Simulation summary

DyWO₄Br (P1̄)
functional: r²SCAN shifted to the HSE06 gap
zero-frequency electronic refractive index: 1.95
high-frequency dielectric constant ε_∞: 3.82
optical constant n at 589 nm: 2.00
static electronic birefringence: 0.104
optical anisotropy Δn (589 nm): 0.113
V_d: 31

Na5InCl6 (C2/m)
functional: r²SCAN+rVV10 shifted to the HSE06 gap
zero-frequency electronic refractive index: 1.74
high-frequency dielectric constant ε_∞: 3.04
optical constant n at 589 nm: 1.79
static electronic birefringence: 0.003
optical anisotropy Δn (589 nm): 0.003
V_d: 22

TlBaAsS₄ (P2₁/m)
functional: r²SCAN+rVV10 shifted to the HSE06 gap
zero-frequency electronic refractive index: 2.35
high-frequency dielectric constant ε_∞: 5.53
optical constant n at 589 nm: 2.49
static electronic birefringence: 0.089
optical anisotropy Δn (589 nm): 0.116
photon energy hν at the 1 per micron onset of direct absorption: 3.03 eV

K₂CrF₅ (C2/c)
functional: r²SCAN+U shifted to the HSE06 gap
zero-frequency electronic refractive index: 1.45
high-frequency dielectric constant ε_∞: 2.11
optical constant n at 589 nm: 1.46
static electronic birefringence: 0.019
optical anisotropy Δn (589 nm): 0.020
V_d: 78

C₉H₁₀BrNO₄S (P1̄)
functional: r²SCAN+rVV10 shifted to the HSE06 gap
zero-frequency electronic refractive index: 1.73
high-frequency dielectric constant ε_∞: 2.98
optical constant n at 589 nm: 1.76
static electronic birefringence: 0.241
optical anisotropy Δn (589 nm): 0.278
V_d: 28

HgFePuO₆ (P3̄1c)
functional: r²SCAN+U shifted to the HSE06 gap
zero-frequency electronic refractive index: 2.55
high-frequency dielectric constant ε_∞: 6.52
optical constant n at 589 nm: 2.95
static electronic birefringence: 0.244
optical anisotropy Δn (589 nm): 0.365
photon energy hν at the 1 per micron onset of direct absorption: 2.20 eV

K4TlF5 (I4/m)
functional: r²SCAN shifted to the HSE06 gap
zero-frequency electronic refractive index: 1.55
high-frequency dielectric constant ε_∞: 2.41
optical constant n at 589 nm: 1.57
static electronic birefringence: 0.014
optical anisotropy Δn (589 nm): 0.018
V_d: 37

C₂₀H₁₆N₂O (P1̄)
functional: r²SCAN+rVV10 shifted to the HSE06 gap
zero-frequency electronic refractive index: 1.87
high-frequency dielectric constant ε_∞: 3.51
optical constant n at 589 nm: 1.95
static electronic birefringence: 0.233
optical anisotropy Δn (589 nm): 0.267
V_d: 15

C₃H₃Br₂Cu₂N₃ (P6₃mc)
functional: r²SCAN+rVV10 shifted to the HSE06 gap
zero-frequency electronic refractive index: 2.10
high-frequency dielectric constant ε_∞: 4.42
optical constant n at 589 nm: 2.45
static electronic birefringence: 0.072
optical anisotropy Δn (589 nm): 0.129
photon energy hν at the 1 per micron onset of direct absorption: 2.01 eV

Li₄SrBr₆ (Cmcm)
functional: r²SCAN shifted to the HSE06 gap
zero-frequency electronic refractive index: 1.81
high-frequency dielectric constant ε_∞: 3.27
optical constant n at 589 nm: 1.84
static electronic birefringence: 0.012
optical anisotropy Δn (589 nm): 0.013
V_d: 38

Rb₂Ce₂VSe₆ (C2/m)
functional: r²SCAN+rVV10 shifted to the HSE06 gap
zero-frequency electronic refractive index: 3.48
high-frequency dielectric constant ε_∞: 12.1
optical constant n at 589 nm: 2.84
static electronic birefringence: 1.587
optical anisotropy Δn (589 nm): 0.385
photon energy hν at the 1 per micron onset of direct absorption: 0.26 eV

LiBePO₄ (R3)
functional: r²SCAN shifted to the HSE06 gap
zero-frequency electronic refractive index: 1.57
high-frequency dielectric constant ε_∞: 2.48
optical constant n at 589 nm: 1.58
static electronic birefringence: 0.006
optical anisotropy Δn (589 nm): 0.006
V_d: 97

LuGaO₃ (P6₃/mmc)
functional: r²SCAN shifted to the HSE06 gap
zero-frequency electronic refractive index: 1.93
high-frequency dielectric constant ε_∞: 3.71
optical constant n at 589 nm: 1.96
static electronic birefringence: 0.026
optical anisotropy Δn (589 nm): 0.025
V_d: 44

K4PtO4 (C2/m)
functional: r²SCAN shifted to the HSE06 gap
zero-frequency electronic refractive index: 2.00
high-frequency dielectric constant ε_∞: 3.98
optical constant n at 589 nm: 2.01
static electronic birefringence: 0.453
optical anisotropy Δn (589 nm): 0.834
photon energy hν at the 1 per micron onset of direct absorption: 1.52 eV

KCaAsO4 (Cmcm)
functional: r²SCAN shifted to the HSE06 gap
zero-frequency electronic refractive index: 1.67
high-frequency dielectric constant ε_∞: 2.78
optical constant n at 589 nm: 1.68
static electronic birefringence: 0.033
optical anisotropy Δn (589 nm): 0.034
V_d: 56

C₁₄H₂₄Cl₁₂MnN₈Nb₆ (Fm3̄m)
functional: r²SCAN+rVV10 shifted to the HSE06 gap
zero-frequency electronic refractive index: 2.16
high-frequency dielectric constant ε_∞: 4.65
optical constant n at 589 nm: 1.87
photon energy hν at the 1 per micron onset of direct absorption: 1.95 eV
calculated blueshift of the absorption onset from the bandgap: 0.34 eV
photon energy hν at the 10 per micron onset of direct absorption: 1.99 eV